r²SCAN predicts that the (10-12) surface plane of ZrN (zirconium nitride) in P6₃/mmc has an E_surf of 2.1 J/m2.
r2SCAN+rVV10 predicts that the AlBiSr₂S₅(010) surface in Pnma has an E_surf of 0.5 J/m2.
PBEsol gives the (10-10) surface plane of Ta₂C (tantalum hemicarbide) in P6₃mc an E_surf of 3.1 J/m2.
r²SCAN gives the (110) surface plane of Si₂ON₂ (disilicon dinitride oxide) in Imm2 an E_surf of 2.2 J/m2.
r2SCAN+rVV10 predicts that the Hf₃Li₂Te₇(0001) surface in R3 has an E_surf of 0.2 J/m2.
r2SCAN+rVV10 predicts that the (112) surface of Cu3SbTe4 in I-42m has an E_surf of 0.4 J/m2.
r²SCAN gives the Hf₂GaMg₂Lu₃O₁₂(110) surface in I4₁/acd an E_surf of 1.9 J/m2.
r²SCAN predicts that the Au₄CuRb(21-30) surface in P-6m2 has an E_surf of 0.7 J/m2.
r2SCAN+rVV10 predicts that the (20-1) surface plane of Bi₂S₃ (bismuth(III) sulfide) in C2/m has an E_surf of 0.3 J/m2.
r²SCAN gives the LaLuB₂O₆(110) surface in Pmc2₁ an E_surf of 1.1 J/m2.
r²SCAN predicts that the (102) surface of BeSiB2P4 in I-4 has an E_surf of 1.5 J/m2.
r2SCAN+rVV10 gives the Ag₂SrSiS₄(010) surface in I222 an E_surf of 0.5 J/m2.
r2SCAN+rVV10 gives the BiRhSb(100) surface in P2₁/c an E_surf of 1.0 J/m2.
r²SCAN predicts that the (112) surface of Pr3Sm2Ge3 in I4cm has an E_surf of 1.0 J/m2.
r²SCAN predicts that the In₂AgSc₅(221) surface in Cmmm has an E_surf of 1.1 J/m2.
r²SCAN gives the Pt₄Fe(121) surface in I4/m an E_surf of 1.6 J/m2.
r2SCAN+rVV10 gives the (010) surface of Li16Zn8Al16Se37S2 in P1 (remark: perhaps lowered by a distortion) an E_surf of 0.7 J/m2.
r²SCAN predicts that the Zr₄Zn₃CuN₈(20-1) surface in Cm has an E_surf of 1.3 J/m2.
PBEsol predicts that the Pt₄Ge₂SiB(20-1) surface in P2₁ has an E_surf of 1.3 J/m2.
r²SCAN gives the MoTh₂N₃(001) surface in Immm an E_surf of 1.5 J/m2.
PBEsol gives the (11-23) surface of hexagonal Ni2In in P63/mmc (no spin) an E_surf of 1.4 J/m2.
r2SCAN+rVV10 predicts that the (211) surface of Sr6Ca3Sn7Se16 in Pm-3n has an E_surf of 0.8 J/m2.
r²SCAN gives the (101) surface of SmBO3 in Pnma an E_surf of 1.2 J/m2.
r²SCAN predicts that the Zr₃LaN₅(110) surface in C2/m has an E_surf of 1.6 J/m2.
r2SCAN+rVV10 predicts that the BiBa₄LiTe₃(021) surface in Pnma has an E_surf of 0.6 J/m2.
r2SCAN+rVV10 predicts that the Bi₂Cs₄O₅(100) surface in P-1 has an E_surf of 0.3 J/m2.
r²SCAN gives the MoTi₂Si(100) surface in F-43m an E_surf of 2.0 J/m2.
r²SCAN gives the ordered Cs₀.₅Rb₀.₅SnP(10-10) surface in P3m1 (remark: may be polar) an E_surf of 0.4 J/m2.
r²SCAN gives the (215) surface of TaW2Mo2 in P4/nmm an E_surf of 3.5 J/m2.
r²SCAN predicts that the CoFe₂Ta₂TiAs₃(121) surface in Imm2 (without spin polarization) (remark: may be polar) has an E_surf of 2.5 J/m2.
r²SCAN gives the Pd₄Fe₃(112) surface in C2/m an E_surf of 1.7 J/m2.
PBEsol predicts that the (001) surface of Ba2La2GeS3 in Pmma has an E_surf of 0.3 J/m2.